Relaxed structures from a DFT study of In on Ga's site at the threading edge (a-type) dislocation in GaN (P63mc)

They can include metastable forms and reference structures, such as a clean host or a free molecule. Learned potentials proposed many of the starting structures, and made any amorphous part.

The defect in the dipole's cell (Ga339InN340), relaxed in r2SCAN:
680
Lattice="27.1075 0 -0.0001 1.6682 27.6389 -0.0003 0 0 10.3674" pbc="T T T"
Ga 19.484 0.199 0
Ga 22.846 0.241 0
Ga 16.123 0.283 0
Ga 26.246 0.388 0
Ga 12.723 0.476 -0.001
Ga 2.547 0.558 -0.001
Ga 5.948 0.695 -0.001
Ga 9.32 0.664 -0.001
Ga 19.615 11.149 0
Ga 22.694 11.152 -0.001
Ga 22.649 16.627 0.048
Ga 15.437 19.959 -0.001
Ga 2.873 20.092 -0.001
Ga 12.339 20.102 -0.001
Ga 21.144 22.339 0.035
Ga 24.729 22.548 0.002
Ga 19.442 25.136 0.005
Ga 22.853 25.122 0.007
Ga 16.019 25.338 0
Ga 26.288 25.295 0.003
Ga 2.582 25.464 0
Ga 23.869 19.757 0.052
Ga 21.125 19.198 0.215
N 18.021 8.419 1.946
N 21.157 8.375 1.946
N 24.297 8.428 1.946
N 14.926 8.557 1.945
N 27.403 8.575 1.944
N 3.315 8.804 1.934
N 11.908 8.773 1.938
N 6.131 9.2 1.885
N 9.09 9.171 1.89
N 19.62 11.163 1.938
N 22.69 11.167 1.938
N 16.58 11.299 1.939
N 25.737 11.303 1.939
N 1.621 11.542 1.937
N 13.591 11.524 1.938
N 4.556 11.835 1.921
N 10.662 11.814 1.923
N 7.614 11.944 1.917
N 21.151 13.904 1.926
N 18.137 14.023 1.931
N 24.173 14.015 1.929
N 15.169 14.28 1.937
N 27.142 14.288 1.938
N 3.015 14.53 1.933
N 12.195 14.519 1.934
N 6.067 14.663 1.931
N 9.153 14.659 1.931
N 19.665 16.705 1.906
N 16.744 17.029 1.937
N 25.557 17.027 1.932
N 1.449 17.25 1.939
N 13.754 17.251 1.938
N 4.509 17.389 1.939
N 7.609 17.435 1.939
N 10.705 17.39 1.939
N 18.408 19.766 1.92
N 15.415 19.973 1.938
N 26.888 19.957 1.936
N 2.88 20.093 1.943
N 12.33 20.106 1.944
N 6.03 20.169 1.945
N 9.191 20.174 1.945
N 19.485 0.173 1.967
N 22.843 0.21 1.966
N 16.127 0.255 1.967
N 12.727 0.445 1.966
N 26.243 0.352 1.963
N 2.545 0.523 1.964
N 9.321 0.642 1.97
N 5.948 0.672 1.969
N 17.841 2.916 1.961
N 21.156 2.89 1.96
N 14.5 3.03 1.963
N 24.49 2.951 1.96
N 0.758 3.089 1.961
N 11.1 3.23 1.968
N 4.176 3.276 1.966
N 7.64 3.445 1.981
N 19.528 5.621 1.955
N 22.789 5.63 1.955
N 16.263 5.692 1.957
N 26.073 5.718 1.956
N 12.962 5.844 1.962
N 2.292 5.881 1.96
N 9.561 6.116 1.973
N 5.708 6.156 1.971
N 22.633 16.685 1.959
N 21.14 19.496 2.008
N 23.891 19.772 1.975
N 21.146 22.324 1.994
N 17.575 22.531 1.964
N 24.73 22.517 1.965
N 14.193 22.742 1.957
N 28.121 22.704 1.957
N 4.332 22.837 1.955
N 7.616 22.894 1.955
N 10.893 22.863 1.955
N 19.445 25.111 1.975
N 22.852 25.094 1.975
N 16.021 25.308 1.966
N 26.286 25.259 1.965
N 2.58 25.431 1.961
N 12.63 25.504 1.963
N 5.949 25.566 1.961
N 9.286 25.596 1.963
Ga 19.493 2.023 2.591
Ga 16.15 2.105 2.591
Ga 22.832 2.056 2.591
Ga 26.206 2.188 2.592
Ga 12.764 2.291 2.594
Ga 2.503 2.363 2.594
Ga 5.933 2.532 2.597
Ga 9.339 2.502 2.597
Ga 21.159 4.731 2.59
Ga 17.879 4.758 2.59
Ga 24.45 4.79 2.59
Ga 0.668 4.923 2.59
Ga 14.578 4.871 2.59
Ga 4.063 5.114 2.594
Ga 11.206 5.071 2.595
Ga 7.651 5.312 2.634
Ga 16.426 7.53 2.592
Ga 19.575 7.46 2.591
Ga 22.743 7.468 2.591
Ga 25.9 7.553 2.591
Ga 1.902 7.702 2.591
Ga 13.327 7.672 2.593
Ga 4.908 7.916 2.591
Ga 10.315 7.885 2.593
Ga 21.156 10.206 2.591
Ga 18.061 10.252 2.591
Ga 24.252 10.261 2.591
Ga 15.014 10.398 2.591
Ga 27.308 10.413 2.59
Ga 3.192 10.644 2.586
Ga 12.024 10.617 2.587
Ga 6.109 10.988 2.585
Ga 9.108 10.967 2.586
Ga 19.614 12.983 2.588
Ga 22.69 12.987 2.589
Ga 16.581 13.131 2.588
Ga 25.733 13.133 2.588
Ga 1.602 13.385 2.586
Ga 13.606 13.37 2.586
Ga 4.574 13.646 2.588
Ga 10.639 13.629 2.588
Ga 7.61 13.743 2.587
Ga 21.136 15.704 2.587
Ga 18.118 15.841 2.583
Ga 24.196 15.829 2.589
Ga 15.177 16.126 2.586
Ga 27.128 16.132 2.586
Ga 12.191 16.349 2.588
Ga 3.017 16.357 2.588
Ga 6.07 16.482 2.588
Ga 9.146 16.479 2.589
Ga 19.678 18.501 2.586
Ga 22.603 18.501 2.592
Ga 16.84 18.878 2.583
Ga 25.465 18.867 2.595
Ga 1.371 19.086 2.587
Ga 13.833 19.088 2.588
Ga 4.474 19.218 2.588
Ga 10.743 19.22 2.588
Ga 7.611 19.264 2.588
Ga 19.229 21.476 2.578
Ga 23.068 21.489 2.584
Ga 15.81 21.778 2.578
Ga 26.495 21.759 2.579
Ga 2.711 21.916 2.584
Ga 12.506 21.932 2.584
Ga 5.988 21.999 2.586
Ga 9.245 22.005 2.586
Ga 21.145 24.19 2.588
Ga 24.613 24.347 2.587
Ga 17.686 24.366 2.586
Ga 28.029 24.532 2.588
Ga 14.28 24.576 2.587
Ga 4.293 24.67 2.588
Ga 7.622 24.73 2.589
Ga 10.937 24.7 2.588
Ga 19.461 26.973 2.591
Ga 22.836 26.954 2.591
Ga 26.242 27.096 2.591
Ga 16.059 27.153 2.591
Ga 2.543 27.266 2.591
Ga 5.939 27.41 2.591
Ga 9.296 27.444 2.591
Ga 12.657 27.35 2.591
Ga 7.602 8.457 2.716
N 21.16 4.748 4.547
N 17.881 4.773 4.549
N 24.448 4.81 4.547
N 0.661 4.946 4.548
N 16.433 7.526 4.537
N 19.577 7.461 4.538
N 22.741 7.471 4.538
N 25.892 7.552 4.535
N 1.882 7.691 4.53
N 13.345 7.659 4.533
N 4.871 7.889 4.519
N 10.347 7.857 4.523
N 7.599 8.159 4.509
N 18.055 10.239 4.532
N 21.155 10.198 4.532
N 24.258 10.25 4.532
N 15.006 10.377 4.532
N 27.317 10.394 4.53
N 3.201 10.624 4.526
N 12.014 10.595 4.528
N 6.123 10.946 4.502
N 9.092 10.921 4.505
N 19.604 12.966 4.524
N 22.697 12.972 4.526
N 16.562 13.107 4.526
N 25.751 13.11 4.525
N 13.588 13.345 4.529
N 1.618 13.363 4.529
N 4.589 13.623 4.52
N 10.622 13.604 4.521
N 7.609 13.722 4.517
N 21.131 15.675 4.507
N 18.095 15.81 4.516
N 24.217 15.799 4.514
N 15.165 16.101 4.529
N 27.139 16.109 4.531
N 3.027 16.34 4.53
N 12.179 16.329 4.53
N 6.074 16.469 4.528
N 9.141 16.464 4.528
N 19.647 18.44 4.49
N 22.632 18.444 4.514
N 25.455 18.844 4.53
N 16.843 18.852 4.523
N 1.368 19.072 4.534
N 13.834 19.072 4.535
N 4.474 19.212 4.536
N 10.743 19.211 4.536
N 7.611 19.259 4.536
N 2.707 21.928 4.548
N 12.51 21.94 4.548
N 5.987 22.01 4.546
N 9.246 22.014 4.546
N 19.493 2.046 4.555
N 16.148 2.13 4.556
N 22.834 2.083 4.553
N 26.207 2.221 4.552
N 12.76 2.321 4.559
N 2.503 2.396 4.557
N 9.336 2.526 4.567
N 5.934 2.556 4.567
N 14.583 4.889 4.551
N 4.057 5.14 4.558
N 11.209 5.095 4.56
N 7.646 5.323 4.592
N 19.22 21.503 4.566
N 23.07 21.519 4.562
N 15.814 21.785 4.552
N 26.489 21.77 4.552
N 21.146 24.204 4.57
N 17.684 24.4 4.558
N 24.613 24.385 4.556
N 14.279 24.602 4.554
N 28.029 24.563 4.552
N 4.294 24.696 4.551
N 10.936 24.72 4.552
N 7.623 24.751 4.551
N 19.46 26.997 4.561
N 22.837 26.98 4.56
N 26.244 27.133 4.555
N 16.054 27.185 4.558
N 2.546 27.301 4.554
N 5.942 27.438 4.557
N 12.652 27.378 4.558
N 9.295 27.468 4.558
Ga 19.484 0.198 5.184
Ga 22.846 0.241 5.183
Ga 16.123 0.283 5.183
Ga 26.246 0.388 5.183
Ga 12.723 0.476 5.183
Ga 2.547 0.558 5.183
Ga 5.948 0.695 5.183
Ga 9.32 0.664 5.183
Ga 17.841 2.936 5.181
Ga 21.158 2.911 5.181
Ga 24.491 2.977 5.18
Ga 0.758 3.12 5.18
Ga 14.499 3.055 5.181
Ga 4.176 3.31 5.18
Ga 11.098 3.261 5.181
Ga 7.639 3.456 5.182
Ga 19.529 5.631 5.179
Ga 22.789 5.641 5.179
Ga 16.267 5.7 5.178
Ga 26.069 5.73 5.176
Ga 2.286 5.893 5.171
Ga 12.968 5.853 5.173
Ga 9.558 6.139 5.169
Ga 5.711 6.186 5.168
Ga 18.021 8.41 5.181
Ga 21.157 8.371 5.181
Ga 24.297 8.421 5.181
Ga 14.928 8.541 5.181
Ga 27.4 8.561 5.18
Ga 11.915 8.749 5.18
Ga 3.307 8.783 5.178
Ga 6.159 9.144 5.156
Ga 9.056 9.113 5.159
Ga 19.614 11.147 5.182
Ga 22.695 11.151 5.182
Ga 16.568 11.279 5.181
Ga 25.749 11.283 5.181
Ga 1.632 11.519 5.178
Ga 13.579 11.5 5.178
Ga 4.576 11.807 5.173
Ga 10.64 11.785 5.174
Ga 7.613 11.919 5.172
Ga 21.148 13.878 5.183
Ga 18.119 13.996 5.18
Ga 24.19 13.988 5.184
Ga 15.15 14.256 5.177
Ga 27.159 14.264 5.178
Ga 3.032 14.509 5.179
Ga 12.177 14.496 5.179
Ga 6.073 14.648 5.178
Ga 9.145 14.643 5.178
Ga 22.645 16.625 5.152
Ga 19.648 16.655 5.188
Ga 16.732 17.009 5.175
Ga 25.565 17.006 5.184
Ga 1.457 17.233 5.181
Ga 13.744 17.231 5.181
Ga 4.514 17.378 5.182
Ga 7.609 17.428 5.181
Ga 10.699 17.377 5.182
Ga 18.432 19.74 5.191
Ga 23.864 19.758 5.163
Ga 26.872 19.948 5.184
Ga 15.431 19.959 5.182
Ga 2.874 20.091 5.182
Ga 12.337 20.102 5.182
Ga 6.029 20.171 5.182
Ga 9.193 20.175 5.182
Ga 21.157 22.339 5.232
Ga 17.579 22.557 5.186
Ga 24.728 22.551 5.19
Ga 28.116 22.729 5.181
Ga 14.199 22.76 5.181
Ga 4.33 22.856 5.181
Ga 7.618 22.909 5.181
Ga 10.896 22.877 5.181
Ga 19.443 25.135 5.187
Ga 22.854 25.122 5.188
Ga 16.019 25.337 5.184
Ga 26.288 25.295 5.185
Ga 2.582 25.464 5.183
Ga 12.629 25.528 5.182
Ga 5.951 25.591 5.182
Ga 9.287 25.617 5.182
Ga 21.131 19.216 5.269
N 22.629 16.542 7.05
N 21.05 19.619 7.043
N 22.846 0.215 7.149
N 26.247 0.356 7.146
N 2.546 0.525 7.147
N 17.84 2.917 7.145
N 21.156 2.891 7.144
N 14.499 3.03 7.147
N 24.491 2.952 7.144
N 0.759 3.09 7.145
N 19.527 5.62 7.139
N 22.79 5.629 7.139
N 16.262 5.691 7.141
N 26.074 5.717 7.14
N 12.962 5.844 7.146
N 2.294 5.881 7.144
N 18.02 8.415 7.13
N 21.156 8.372 7.13
N 24.298 8.425 7.129
N 14.925 8.557 7.129
N 27.405 8.572 7.127
N 3.316 8.805 7.118
N 11.908 8.773 7.121
N 6.131 9.201 7.069
N 9.09 9.171 7.073
N 19.615 11.153 7.121
N 22.69 11.157 7.121
N 16.58 11.299 7.123
N 25.741 11.293 7.121
N 1.621 11.543 7.121
N 13.59 11.523 7.121
N 4.557 11.835 7.104
N 10.661 11.814 7.106
N 7.614 11.944 7.1
N 21.139 13.873 7.111
N 18.137 14.024 7.115
N 24.184 13.986 7.116
N 15.167 14.279 7.12
N 27.141 14.289 7.122
N 3.015 14.53 7.117
N 12.194 14.519 7.118
N 6.067 14.663 7.115
N 9.153 14.659 7.115
N 19.675 16.711 7.109
N 16.74 17.026 7.117
N 25.544 17.035 7.127
N 1.448 17.251 7.122
N 13.752 17.251 7.123
N 4.508 17.389 7.123
N 7.609 17.435 7.123
N 10.704 17.39 7.123
N 18.367 19.768 7.118
N 23.972 19.884 7.071
N 15.403 19.973 7.122
N 26.913 19.968 7.122
N 2.888 20.094 7.126
N 12.326 20.107 7.127
N 6.032 20.169 7.128
N 9.19 20.175 7.129
N 17.582 22.531 7.149
N 14.195 22.742 7.141
N 28.127 22.711 7.139
N 4.334 22.838 7.138
N 7.617 22.894 7.139
N 10.894 22.863 7.139
N 16.022 25.308 7.15
N 26.294 25.272 7.148
N 2.583 25.435 7.144
N 12.631 25.504 7.147
N 5.95 25.567 7.145
N 9.287 25.596 7.146
N 19.484 0.177 7.15
N 16.126 0.257 7.15
N 12.727 0.445 7.15
N 9.322 0.642 7.154
N 5.948 0.672 7.153
N 11.1 3.23 7.152
N 4.177 3.276 7.15
N 7.641 3.445 7.165
N 9.561 6.116 7.157
N 5.709 6.156 7.155
N 21.171 22.357 7.187
N 24.75 22.558 7.151
N 19.446 25.117 7.158
N 22.857 25.109 7.158
Ga 19.679 18.532 7.734
Ga 19.255 21.466 7.747
Ga 19.492 2.026 7.775
Ga 16.149 2.106 7.775
Ga 22.833 2.06 7.775
Ga 26.207 2.192 7.776
Ga 12.763 2.291 7.777
Ga 2.504 2.364 7.777
Ga 5.933 2.532 7.78
Ga 9.34 2.502 7.781
Ga 21.159 4.732 7.774
Ga 17.878 4.758 7.774
Ga 24.45 4.791 7.774
Ga 0.669 4.923 7.774
Ga 14.577 4.871 7.774
Ga 4.063 5.114 7.778
Ga 11.206 5.071 7.779
Ga 7.652 5.312 7.817
Ga 16.425 7.529 7.776
Ga 19.574 7.458 7.775
Ga 22.743 7.467 7.775
Ga 25.901 7.552 7.775
Ga 1.903 7.701 7.775
Ga 13.327 7.672 7.777
Ga 4.909 7.916 7.774
Ga 10.314 7.885 7.777
Ga 18.058 10.247 7.776
Ga 21.155 10.202 7.775
Ga 24.254 10.257 7.775
Ga 15.013 10.398 7.774
Ga 27.312 10.408 7.774
Ga 3.193 10.644 7.769
Ga 12.023 10.617 7.77
Ga 6.109 10.988 7.768
Ga 9.108 10.967 7.77
Ga 19.604 12.969 7.774
Ga 22.69 12.975 7.772
Ga 16.58 13.133 7.771
Ga 25.743 13.12 7.773
Ga 1.602 13.387 7.769
Ga 13.605 13.369 7.769
Ga 4.575 13.646 7.771
Ga 10.638 13.629 7.772
Ga 7.61 13.743 7.771
Ga 21.129 15.666 7.771
Ga 18.116 15.845 7.766
Ga 24.198 15.797 7.768
Ga 15.175 16.123 7.769
Ga 27.125 16.136 7.77
Ga 12.19 16.348 7.772
Ga 3.016 16.357 7.772
Ga 6.069 16.482 7.772
Ga 9.146 16.479 7.772
In 22.6 18.484 7.786
Ga 16.819 18.87 7.773
Ga 25.478 18.898 7.765
Ga 1.382 19.086 7.773
Ga 13.825 19.088 7.772
Ga 4.478 19.218 7.772
Ga 10.741 19.22 7.772
Ga 7.612 19.264 7.772
Ga 23.1 21.534 7.758
Ga 15.815 21.775 7.76
Ga 26.501 21.77 7.76
Ga 2.713 21.918 7.767
Ga 12.507 21.932 7.767
Ga 5.989 22 7.77
Ga 9.245 22.006 7.77
Ga 21.15 24.211 7.775
Ga 17.689 24.365 7.77
Ga 24.621 24.374 7.774
Ga 28.033 24.538 7.772
Ga 14.282 24.576 7.771
Ga 4.294 24.671 7.772
Ga 7.622 24.731 7.772
Ga 10.937 24.7 7.772
Ga 19.46 26.977 7.774
Ga 22.837 26.964 7.775
Ga 26.246 27.105 7.775
Ga 16.059 27.153 7.774
Ga 2.545 27.268 7.775
Ga 5.94 27.41 7.775
Ga 9.296 27.444 7.775
Ga 12.657 27.35 7.775
Ga 7.602 8.456 7.9
N 19.493 2.046 9.739
N 16.148 2.13 9.74
N 22.834 2.083 9.738
N 26.207 2.222 9.736
N 12.761 2.321 9.742
N 2.504 2.397 9.741
N 21.16 4.748 9.731
N 17.881 4.774 9.732
N 24.448 4.81 9.731
N 0.661 4.946 9.732
N 14.583 4.889 9.735
N 4.057 5.14 9.742
N 11.209 5.095 9.744
N 16.433 7.526 9.721
N 19.577 7.462 9.722
N 22.741 7.471 9.722
N 25.892 7.552 9.719
N 1.882 7.692 9.714
N 13.345 7.659 9.716
N 4.871 7.889 9.703
N 10.348 7.858 9.707
N 7.599 8.16 9.693
N 18.056 10.241 9.716
N 21.155 10.199 9.716
N 24.257 10.251 9.716
N 15.006 10.379 9.715
N 27.316 10.395 9.714
N 3.201 10.625 9.709
N 12.014 10.595 9.712
N 6.123 10.946 9.686
N 9.092 10.922 9.689
N 19.605 12.969 9.71
N 22.697 12.972 9.709
N 16.565 13.111 9.71
N 25.751 13.112 9.711
N 13.589 13.346 9.713
N 1.617 13.364 9.712
N 4.589 13.623 9.704
N 10.622 13.604 9.705
N 7.609 13.722 9.7
N 21.151 15.686 9.701
N 18.101 15.817 9.698
N 24.2 15.808 9.703
N 15.168 16.102 9.712
N 27.136 16.111 9.712
N 3.026 16.34 9.713
N 12.18 16.329 9.713
N 6.073 16.469 9.712
N 9.141 16.465 9.712
N 19.693 18.471 9.659
N 16.851 18.849 9.713
N 25.441 18.859 9.708
N 1.367 19.071 9.72
N 13.838 19.072 9.72
N 4.474 19.212 9.721
N 10.744 19.212 9.721
N 7.612 19.259 9.721
N 19.228 21.509 9.741
N 15.817 21.784 9.734
N 26.492 21.773 9.734
N 2.708 21.928 9.731
N 12.511 21.94 9.731
N 5.988 22.01 9.73
N 9.247 22.014 9.73
N 17.684 24.401 9.742
N 24.614 24.387 9.744
N 14.279 24.602 9.737
N 28.03 24.564 9.737
N 4.294 24.696 9.735
N 10.937 24.72 9.736
N 7.623 24.751 9.735
N 19.46 26.998 9.745
N 22.837 26.981 9.745
N 26.245 27.133 9.74
N 16.054 27.185 9.741
N 2.546 27.302 9.738
N 5.942 27.438 9.741
N 12.652 27.378 9.742
N 9.295 27.468 9.742
N 9.336 2.526 9.751
N 5.934 2.556 9.751
N 7.646 5.323 9.776
N 23.085 21.505 9.75
N 21.147 24.207 9.757
N 22.632 18.444 9.856
Ga 6.159 9.144 10.34
Ga 9.057 9.113 10.343
Ga 17.841 2.937 10.365
Ga 21.158 2.912 10.365
Ga 24.491 2.978 10.364
Ga 0.758 3.12 10.364
Ga 14.499 3.055 10.364
Ga 4.176 3.311 10.364
Ga 11.098 3.261 10.364
Ga 7.639 3.456 10.366
Ga 19.529 5.631 10.363
Ga 22.789 5.642 10.363
Ga 16.267 5.7 10.362
Ga 26.069 5.73 10.36
Ga 2.286 5.893 10.355
Ga 12.968 5.853 10.357
Ga 9.559 6.139 10.353
Ga 5.711 6.186 10.352
Ga 18.022 8.411 10.366
Ga 21.157 8.371 10.365
Ga 24.297 8.422 10.364
Ga 14.929 8.542 10.365
Ga 27.4 8.561 10.364
Ga 11.915 8.75 10.364
Ga 3.307 8.783 10.362
Ga 16.569 11.281 10.365
Ga 25.748 11.284 10.366
Ga 1.632 11.52 10.361
Ga 13.579 11.5 10.362
Ga 4.576 11.807 10.357
Ga 10.64 11.785 10.358
Ga 7.613 11.919 10.356
Ga 21.149 13.882 10.366
Ga 18.121 14.001 10.365
Ga 24.189 13.991 10.364
Ga 15.151 14.256 10.362
Ga 27.159 14.266 10.362
Ga 3.032 14.509 10.363
Ga 12.177 14.496 10.363
Ga 6.073 14.648 10.362
Ga 9.145 14.643 10.362
Ga 19.654 16.669 10.353
Ga 16.734 17.007 10.364
Ga 25.563 17.012 10.358
Ga 1.456 17.232 10.366
Ga 13.746 17.231 10.365
Ga 4.513 17.378 10.365
Ga 7.609 17.428 10.365
Ga 10.7 17.377 10.366
Ga 18.443 19.745 10.355
Ga 26.871 19.95 10.364
Ga 6.029 20.171 10.366
Ga 9.194 20.175 10.366
Ga 17.581 22.557 10.365
Ga 28.117 22.729 10.365
Ga 14.2 22.759 10.363
Ga 4.331 22.856 10.365
Ga 7.618 22.909 10.365
Ga 10.897 22.877 10.364
Ga 12.63 25.528 10.366
Ga 5.951 25.591 10.366
Ga 9.287 25.617 10.366
